Calculated properties

We ran PBEsol ΔSCF on r2SCAN+rVV10 geometries on a surface Hf atom (bonded to 6 O, and to O of the adsorbate; 3.0 Å below the adsorbate-free surface's top heavy atom) beside intact adsorbed BuOH on amorphous HfO2 with a surface OH density of 6.7 nm⁻² (θ = 0.84 nm⁻²) (remark: its lab check passed, but had no case like this; one small patch, and a learned potential made the glass; its calibration, in a metal, may not carry over; less sure for a transition metal in a compound) and found that its core-level Hf 4f7/2 binding energy (from the vacuum level of the adsorbate-free surface, calibrated to one measured line) is 20.58 eV.